| compound | symmetry | functional | result |
|---|---|---|---|
| CuNa2KO2 | #58 | r2SCAN meta-GGA | density 3.09 g/cm³; cohesive energy 3.33 eV/atom |
| NiLiPO4 | #63 | r2SCAN meta-GGA | density 4.01 g/cm³; cohesive energy 5.17 eV/atom |
| Bi9Rh4Y13Te4 | #146 | r2SCAN meta-GGA | density 7.58 g/cm³; energy above competing phases 28 meV/atom; cohesive energy 4.65 eV/atom; states at Fermi level 0.13 per eV per atom |
| Tm5NiAl2 | I4/mcm | r2SCAN meta-GGA | density 8.39 g/cm³; energy above competing phases 87 meV/atom; states at Fermi level 0.82 per eV per atom |